Computed values

compound; space group; system; functional; remark; result
Hf0.5Zr0.5O2 with the monoclinic P21/c structure and dual cation substitution by Ge (6.25%) and Ti (6.25%); -; unstressed, disorder represented by a single Hf14Zr14Ge2Ti2O64 quasirandom cell; r2SCAN+rVV10; -; mean bond length around Ti 2.001 angstrom
W2C; P-31m; Be migration by the vacancy mechanism, on W's site, paired with a vacancy of W; DFT-r2SCAN; -; "q_Bader(Be) at the transition state 1.62 e; m_Be at the TS 0 μ_B; defect relaxation volume in the saddle-point configuration -8.1 Å3; nearest beryllium-carbon distance at the transition state 1.91 angstrom; nearest beryllium-tungsten distance at the transition state 2.44 angstrom"
ZnTe (F-43m) with I on 3.12% of the Te sites (5.6×10²⁰ cm⁻³); -; periodic array of neutral dopants, at the undoped r2SCAN+rVV10 lattice, no spin-orbit coupling; DFT-r2SCAN; not checked against measurements; "Fermi level relative to the conduction band minimum in the rigid-band model of the undoped host with the same number of electrons 0.576 eV; density of states at the Fermi energy for a rigid-band model of the pristine host with equal electron density 3.6e+21 per eV per cm³"
gallium on the silicon site near the interface of Si3N4 on polar-face GaN; -; 5.0 Å into the amorphous Si3N4 from interface 2, the N face, (000-1), of GaN against Si3N4, at a site bonded to 4 N; HISS; "one site in one model; shallow levels aren't counted"; "thermodynamically stable charge state for EF at the GaN valence band maximum 1 e; q (EF at GaN CBM) -1 e"